Computed values

1. monoclinic ScInAl2N4 in C2/m, #12, Cd dopant on an Al site (Cd_Al), substituted fraction x = 1/8: DFT (PBEsol) (remark: doubtful) net spin moment of the cell 0.201 μB, largest spin moment on one atom 0.034 μB
2. Ti3C2N in Immm, (010) surface, 4.3 Å film: SevenNet-0 (machine-learned potential) surface energy 1.71 J/m²